Formula & Case & Theory & Remark & Transition level above valence band of Si (+1/0) [eV] & Transition level below conduction band of Si (+1/0) [eV] & Transition level above valence band of amorphous SiO2 (+1/0) [eV] & Transition level below conduction band of amorphous SiO2 (+1/0) [eV] \\
\hline
Si dangling bond (backed by three Si) near the interface of SiO2 on Si(001) under 1.5% biaxial tension & located in Si, interface 2 at a distance of 0.9 Å & HSE06 & one site in one model; one charge is only metastable; this method failed its lab check & -0.20 & 1.07 & 4.08 & 3.39 \\